Computed values

With r2SCAN, we obtain for the 119Sn Mössbauer effect in Nb2NiSn in #123 a chemical isomer shift of tin relative to SnO2 or CaSnO3 of 1.41 mm/s, a quadrupole splitting ΔEQ of Sn of 1.00 mm/s, a Vzz at the Sn nucleus of -12.1 ×10²¹ V/m² and a tin electric field gradient (EFG) asymmetry parameter of 0.00.
With r2SCAN, we obtain for the 119Sn Mössbauer effect in SnTa2O6 in #12 a chemical isomer shift of tin relative to SnO2 or CaSnO3 of 4.46 mm/s, a quadrupole splitting ΔEQ of Sn of -0.33 mm/s, a Vzz at the Sn nucleus of 3.92 ×10²¹ V/m² and a tin electric field gradient (EFG) asymmetry parameter of 0.21.
Calculations on the 119Sn Mössbauer effect in RbLiSnO2 in #12 with r²SCAN+rVV10 yield a chemical isomer shift of tin relative to SnO2 or CaSnO3 of 2.30 mm/s, a quadrupole splitting ΔEQ of Sn of 2.45 mm/s, a Vzz at the Sn nucleus of -29.5 ×10²¹ V/m² and a tin electric field gradient (EFG) asymmetry parameter of 0.12.
Calculations on the 119Sn Mössbauer effect in ZrSn2F8 in #12 with r²SCAN+rVV10 yield a chemical isomer shift of tin relative to SnO2 or CaSnO3 of 4.31 mm/s, a quadrupole splitting ΔEQ of Sn of 1.36 mm/s, a Vzz at the Sn nucleus of -15.8 ×10²¹ V/m² and a tin electric field gradient (EFG) asymmetry parameter of 0.49.
Calculations on the 119Sn Mössbauer spectrum of Ag2HgSnSe2S2 in C2 with r²SCAN+rVV10 yield a chemical isomer shift of tin relative to SnO2 or CaSnO3 of 1.58 mm/s, a quadrupole splitting ΔEQ of Sn of 0.13 mm/s, a Vzz at the Sn nucleus of -1.56 ×10²¹ V/m² and a tin electric field gradient (EFG) asymmetry parameter of 0.36.
Calculations on the 119Sn Mössbauer effect in Cu2MnSnSe2S2 in #5 with r2SCAN yield a chemical isomer shift of tin relative to SnO2 or CaSnO3 of 1.78 mm/s, a quadrupole splitting ΔEQ of Sn of 0.15 mm/s, a Vzz at the Sn nucleus of -1.66 ×10²¹ V/m² and a tin electric field gradient (EFG) asymmetry parameter of 0.81.
Calculations on the 119Sn Mössbauer spectrum of SrPtSn in P-62m with r2SCAN yield a chemical isomer shift of tin relative to SnO2 or CaSnO3 of 1.93 mm/s, a quadrupole splitting ΔEQ of Sn of -0.66 mm/s, a Vzz at the Sn nucleus of 7.32 ×10²¹ V/m² and a tin electric field gradient (EFG) asymmetry parameter of 0.76.
Calculations on the 119Sn Mössbauer effect in C10H10Br8N2Sn in #2 with r²SCAN+rVV10 yield a chemical isomer shift of tin relative to SnO2 or CaSnO3 of 1.03 mm/s, a quadrupole splitting ΔEQ of Sn of -0.25 mm/s, a Vzz at the Sn nucleus of 3.00 ×10²¹ V/m² and a tin electric field gradient (EFG) asymmetry parameter of 0.16.
With r2SCAN, we obtain for the 119Sn Mössbauer spectrum of dolomite-type SrSn(BO3)2 in R-3 a chemical isomer shift of tin relative to SnO2 or CaSnO3 of -0.06 mm/s, a quadrupole splitting ΔEQ of Sn of -0.01 mm/s, a Vzz at the Sn nucleus of 0.061 ×10²¹ V/m² and a tin electric field gradient (EFG) asymmetry parameter of 0.00.
Calculations on the 119Sn Mössbauer effect in Sc6Sn2O in #225 with r2SCAN yield a chemical isomer shift of tin relative to SnO2 or CaSnO3 of 1.55 mm/s and a quadrupole splitting ΔEQ of Sn of 0.00 mm/s.
Calculations on the 119Sn Mössbauer effect in Ac2FeSnO6 in #14 with r2SCAN yield a chemical isomer shift of tin relative to SnO2 or CaSnO3 of 0.22 mm/s, a quadrupole splitting ΔEQ of Sn of -0.24 mm/s, a Vzz at the Sn nucleus of 2.82 ×10²¹ V/m² and a tin electric field gradient (EFG) asymmetry parameter of 0.50.
Calculations on the 119Sn Mössbauer effect in Gd2SnH2 in #139 with r2SCAN yield a chemical isomer shift of tin relative to SnO2 or CaSnO3 of 1.83 mm/s, a quadrupole splitting ΔEQ of Sn of -0.61 mm/s, a Vzz at the Sn nucleus of 7.24 ×10²¹ V/m² and a tin electric field gradient (EFG) asymmetry parameter of 0.34.